Q: What does r²SCAN+U give for KCo2F6 (space group F-43m)?
A: The net spin moment is 0.11 μB per atom.

Q: What does r²SCAN+rVV10 give for LaCoGeH2 (space group #187)?
A: The net spin moment is 0.00 μB per atom.

Task: estimate the r2SCAN meta-GGA result for KReCl5 (space group C2/c).
Answer: net spin moment 0.00 μB per atom

Q: What does r²SCAN+rVV10 give for Sr3TaO4(PO4) (space group #160)?
A: The net spin moment is 0.00 μB per atom.

Task: estimate the r2SCAN meta-GGA result for TlAg(NO2)2 (space group #12).
Answer: net spin moment 0.00 μB per atom

Task: estimate the r2SCAN meta-GGA result for NiIrZnAl (space group #166).
Answer: net spin moment 0.00 μB per atom

Q: What does r2SCAN meta-GGA give for Lu10Mn12AlC18 (space group #217)?
A: The net spin moment is 0.00 μB per atom.

Q: What does r2SCAN meta-GGA give for LiCaScF6 (space group P-31c)?
A: The net spin moment is 0.00 μB per atom.

Task: estimate the rVV10 result for SnBr2 (space group #31).
Answer: net spin moment 0.00 μB per atom

Task: estimate the GGA-PBE result for BaAuAl2Ge (space group #107).
Answer: net spin moment 0.00 μB per atom

Q: What does rev-vdW-DF2 give for RhTeI (space group #156)?
A: The net spin moment is 0.00 μB per atom.

Task: estimate the GGA-PBE result for YSc2Ni (space group #62).
Answer: net spin moment 0.00 μB per atom

Task: estimate the r2SCAN meta-GGA result for Li2AuAs (space group #194).
Answer: net spin moment 0.00 μB per atom

Q: What does GGA-PBE give for Ni2MnF6 (space group P312)?
A: The net spin moment is 0.56 μB per atom.

Q: What does r²SCAN+U give for CeNb2O6 (space group Pnma) (remark: the magnetic order is undecided)?
A: The net spin moment is 0.16 μB per atom.

Q: What does GGA-PBE give for Ca2BC2 (space group #139)?
A: The net spin moment is 0.00 μB per atom.